Simulation summary

DFT-LDA predicts that a gold substitutional on mercury in ordered Hg0.5Zn0.5Se0.5Te0.5 (space group R3m, No. 160) (25% Au) has a N(E) within ~0.4 eV of EF of 0.179 states/eV per atom.

GGA-PBE gives TiP-type ZrAs a N(E) within ~0.4 eV of EF of 0.364 states/eV per atom.

r2SCAN+rVV10 gives a neutral Fe vacancy in bcc Fe (space group Im-3m) (32-atom cell) a N(E) within ~0.4 eV of EF of 0.727 states/eV per atom, a spin polarization near EF of -42.48 %, a M_tot per cell of 79.44 μ_B and a largest local magnetic moment (spin contribution) of 2.712 μ_B.

optB86b-vdW predicts that a gallium substitutional on aluminum in FeSi-type PtAl (6.25% Ga) (remark: doubtful) has a N(E) within ~0.4 eV of EF of 0.181 states/eV per atom.

LAK gives NbN (space group Fm-3m, No. 225) a N(E) within ~0.4 eV of EF of 0.429 states/eV per atom.

r2SCAN meta-GGA gives ordered Ba0.25Sr0.25Ca0.5NbO3 (space group I4mm, No. 107) a N(E) within ~0.4 eV of EF of 0.254 states/eV per atom.

PBE+D4 gives Cd substituting for In (next to 12 In) in AuAg4In3 (space group P-6m2) (1 in 12) (remark: doubtful) a N(E) within ~0.4 eV of EF of 0.305 states/eV per atom.

SCAN gives AgF (space group I4/mmm, No. 139) a N(E) within ~0.4 eV of EF of 0.116 states/eV per atom.